At the GGA-PBEsol level, a film, in (001) orientation, of PdHfSi (thickness of about 11 Å, with substitution of the outermost Si by Ni) shows a nearest-neighbor distance averaged over all atoms of 2.498 Å, a thickness t measured between outermost atomic centres of 9.829 Å and a nearest-neighbour distance from a substitution site to the rest of the slab of 2.532 Å. At the LDA level, the (001) surface of ZrS in P4/nmm (16.1 Å film) shows a nearest-neighbor distance averaged over all atoms of 2.553 Å, a geometric slab thickness excluding atomic radii of 13.87 Å and a separation of the closest pair of atoms of 2.511 Å. At the GGA-PBEsol level, the Ga<sub>2</sub>SeS(100) surface in Pmn2<sub>1</sub> (slab thickness = 3.7 Å) shows a nearest-neighbor distance averaged over all atoms of 2.362 Å, a geometric slab thickness excluding atomic radii of 2.709 Å and a separation of the closest pair of atoms of 2.291 Å. At the GGA-PBEsol level, the (11-20) surface of ZnSiSb2 in R3m (10.7 Å film) shows a nearest-neighbor distance averaged over all atoms of 2.551 Å, a geometric slab thickness excluding atomic radii of 9.521 Å and a separation of the closest pair of atoms of 2.482 Å. At the PBE+D3(BJ) level, a sheet of Zr2S2SeTe in Pm (1 layer) shows a nearest-neighbor distance averaged over all atoms of 2.631 Å, a thickness t measured between outermost atomic centres of 3.327 Å, a cell length a of 3.728 Å and a lattice parameter b of 6.477 Å. According to GGA-PBE, the Pb<sub>5</sub>SSe<sub>4</sub>(010) surface in Immm (slab thickness = 6.2 Å) has a nearest-neighbor distance averaged over all atoms of 2.808 Å, a geometric slab thickness excluding atomic radii of 3.209 Å and a separation of the closest pair of atoms of 2.698 Å. At the r²SCAN level, the AlIn<sub>2</sub>AsSb<sub>2</sub>(010) surface in Imm2 (slab thickness = 19.8 Å) shows a nearest-neighbor distance averaged over all atoms of 2.632 Å, a geometric slab thickness excluding atomic radii of 18.17 Å and a separation of the closest pair of atoms of 2.546 Å. At the GGA-PBEsol level, the Au(111) surface (slab thickness = 4.7 Å) shows a nearest-neighbor distance averaged over all atoms of 2.902 Å, a geometric slab thickness excluding atomic radii of 2.427 Å and a separation of the closest pair of atoms of 2.902 Å. At the GGA-PBE level, the TiSiO<sub>4</sub>(100) surface in Pmn2<sub>1</sub> (slab thickness = 4.2 Å) shows a nearest-neighbor distance averaged over all atoms of 1.715 Å, a geometric slab thickness excluding atomic radii of 4.807 Å and a separation of the closest pair of atoms of 1.537 Å. At the GGA-PBE level, a 2D slab of Hf<sub>3</sub>S<sub>3</sub>TeSe<sub>2</sub> shows a nearest-neighbor distance averaged over all atoms of 2.622 Å, a thickness t measured between outermost atomic centres of 3.276 Å, a cell length a of 6.484 Å, a mean Te–neighbor distance (3 nearest neighbors) of 2.908 Å and a mean Se–neighbor distance (3 nearest neighbors) of 2.690 Å. According to GGA-PBE, the ZrO<sub>2</sub>(100) surface in P4<sub>2</sub>/nmc (slab thickness = 9.1 Å) has a nearest-neighbor distance averaged over all atoms of 2.065 Å, a geometric slab thickness excluding atomic radii of 7.391 Å and a separation of the closest pair of atoms of 2.015 Å. At the GGA-PBE level, the (11-20) surface of GaInAsBi in R3m (8.9 Å film) shows a nearest-neighbor distance averaged over all atoms of 2.602 Å, a geometric slab thickness excluding atomic radii of 7.553 Å and a separation of the closest pair of atoms of 2.459 Å. According to GGA-PBEsol, the CoAl(11-20) surface in P-6m2 (slab thickness = 4.1 Å) has a nearest-neighbor distance averaged over all atoms of 2.356 Å, a geometric slab thickness excluding atomic radii of 2.835 Å and a separation of the closest pair of atoms of 2.270 Å. At the PBE+D3(BJ) level, a 2D slab of SnCuO<sub>2</sub> in P4mm (thickness of 3 layers) shows a nearest-neighbor distance averaged over all atoms of 2.028 Å, a thickness t measured between outermost atomic centres of 10.02 Å and an average interlayer spacing of 4.237 Å. According to r²SCAN, the (110) surface of half-Heusler TaFeSb in F-43m (10.4 Å film) has a nearest-neighbor distance averaged over all atoms of 2.484 Å, a geometric slab thickness excluding atomic radii of 8.732 Å and a separation of the closest pair of atoms of 2.404 Å. According to GGA-PBE, a film, in (010) orientation, of Al<sub>3</sub>Ag (roughly 12 Å in thickness, a {110} face of the cubic parent, outermost silver substituted with nickel) has a nearest-neighbor distance averaged over all atoms of 2.604 Å, a thickness t measured between outermost atomic centres of 9.646 Å and a nearest-neighbour distance from a substitution site to the rest of the slab of 2.308 Å. According to GGA-PBEsol, the (010) surface of PtAu3 in C2/m (4.3 Å film) has a nearest-neighbor distance averaged over all atoms of 2.748 Å, a geometric slab thickness excluding atomic radii of 2.801 Å and a separation of the closest pair of atoms of 2.540 Å. According to GGA-PBE, the (010) surface of TaTiO4 in Cmmm (10.2 Å film) has a nearest-neighbor distance averaged over all atoms of 1.968 Å, a geometric slab thickness excluding atomic radii of 9.440 Å and a separation of the closest pair of atoms of 1.874 Å. According to GGA-PBEsol, the (100) surface of SnSiO4 in P-421m (6.7 Å film) has a nearest-neighbor distance averaged over all atoms of 1.790 Å, a geometric slab thickness excluding atomic radii of 6.514 Å and a separation of the closest pair of atoms of 1.687 Å. According to r²SCAN, the alpha-cristobalite GeO<sub>2</sub>(001) surface (slab thickness = 14.4 Å) has a nearest-neighbor distance averaged over all atoms of 1.725 Å, a geometric slab thickness excluding atomic radii of 13.49 Å and a separation of the closest pair of atoms of 1.623 Å. According to GGA-PBEsol, the AgAu<sub>3</sub>(010) surface in C2/m (slab thickness = 4.3 Å) has a nearest-neighbor distance averaged over all atoms of 2.793 Å, a geometric slab thickness excluding atomic radii of 2.809 Å and a separation of the closest pair of atoms of 2.762 Å. At the GGA-PBE level, the (11-20) surface of hexagonal WC in P-6m2 (7.3 Å film) shows a nearest-neighbor distance averaged over all atoms of 2.126 Å, a geometric slab thickness excluding atomic radii of 5.624 Å and a separation of the closest pair of atoms of 2.046 Å. At the PBE+D3(BJ) level, a 2D slab of NbSSe in R3m (thickness of 2 layers) shows a nearest-neighbor distance averaged over all atoms of 2.509 Å, a thickness t measured between outermost atomic centres of 9.364 Å and an average interlayer spacing of 6.117 Å. At the GGA-PBE level, the In<sub>2</sub>Ni<sub>3</sub>Sb<sub>2</sub>(010) surface in Cm (slab thickness = 8.1 Å) shows a nearest-neighbor distance averaged over all atoms of 2.555 Å, a geometric slab thickness excluding atomic radii of 6.573 Å and a separation of the closest pair of atoms of 2.493 Å. At the GGA-PBEsol level, the GeSc<sub>2</sub>Se<sub>2</sub>Te<sub>2</sub>(100) surface in Imm2 (slab thickness = 5.6 Å) shows a nearest-neighbor distance averaged over all atoms of 2.608 Å, a geometric slab thickness excluding atomic radii of 3.953 Å and a separation of the closest pair of atoms of 2.509 Å. According to GGA-PBEsol, a 2D slab of Sn<sub>2</sub>Zr<sub>2</sub>S<sub>4</sub>TeSe<sub>3</sub> has a nearest-neighbor distance averaged over all atoms of 2.592 Å, a thickness t measured between outermost atomic centres of 3.322 Å, a cell length a of 7.330 Å, a lattice parameter b of 13.27 Å, a mean Se–neighbor distance (3 nearest neighbors) of 2.722 Å and a mean Te–neighbor distance (3 nearest neighbors) of 2.910 Å. According to GGA-PBEsol, the Si<sub>2</sub>C(001) surface in Fd-3m (slab thickness = 8.1 Å) has a nearest-neighbor distance averaged over all atoms of 2.000 Å, a geometric slab thickness excluding atomic radii of 6.018 Å and a separation of the closest pair of atoms of 1.973 Å. According to GGA-PBEsol, the VHfB<sub>2</sub>(100) surface in Pmn2<sub>1</sub> (slab thickness = 9.2 Å) has a nearest-neighbor distance averaged over all atoms of 2.029 Å, a geometric slab thickness excluding atomic radii of 7.924 Å and a separation of the closest pair of atoms of 1.735 Å. At the GGA-PBE level, the (111) face of ceria (CeO<sub>2</sub>) (slab thickness = 6.3 Å) shows a nearest-neighbor distance averaged over all atoms of 2.322 Å, a geometric slab thickness excluding atomic radii of 4.645 Å and a separation of the closest pair of atoms of 2.303 Å. According to GGA-PBEsol, the fcc Co(001) surface (slab thickness = 5.2 Å) has a nearest-neighbor distance averaged over all atoms of 2.427 Å, a geometric slab thickness excluding atomic radii of 3.398 Å and a separation of the closest pair of atoms of 2.427 Å. At the PBE+D3(BJ) level, a 2D slab of GaInSe<sub>2</sub> in P-3m1 (thickness of 3 layers) shows a nearest-neighbor distance averaged over all atoms of 2.571 Å, a thickness t measured between outermost atomic centres of 21.51 Å and an average interlayer spacing of 8.196 Å. According to PBE+D3(BJ), a two-dimensional structure of ordered Cd0.5Mg0.5Cl2 in C2/m, no. 12 (2 layers) has a nearest-neighbor distance averaged over all atoms of 2.543 Å, a thickness t measured between outermost atomic centres of 8.760 Å and an average interlayer spacing of 5.887 Å.